hexagonal NbCrB4 [P6/mmm], nonmagnetic calculation
functional: DFT (r2SCAN)
density: 6.27 g/cm³
cohesive energy: 6.26 eV/atom
states at Fermi level: 0.535 per eV per atom

cubic Tc2MnAs [Fm-3m]
functional: DFT (r2SCAN)
net magnetic moment: 0.54 μB per atom

SnSiO4 [I41/amd]
functional: DFT (r2SCAN)
density: 5.52 g/cm³
cohesive energy: 5.51 eV/atom

LuCuSe2 [P3m1]
functional: DFT (PBE)
volume: 22.7 Å³ per atom

orthorhombic YScPt2 [Pmmn]
functional: DFT (r2SCAN)
density: 10.65 g/cm³
energy above competing phases: 44 meV/atom
cohesive energy: 6.16 eV/atom
states at Fermi level: 0.65 per eV per atom

Cs4Cu3O4 [I4/mmm]
functional: r²SCAN+rVV10
volume: 24.1 Å³ per atom

rhombohedral lithium yttrium iodide (Li3YI6) [R-3]
functional: r²SCAN+rVV10
density: 4.41 g/cm³
cohesive energy: 3.24 eV/atom

monoclinic Li2Sr2MnN4 [Cc]
functional: DFT (r2SCAN)
density: 3.92 g/cm³
energy above competing phases: 31 meV/atom
cohesive energy: 4.01 eV/atom
states at Fermi level: 0.32 per eV per atom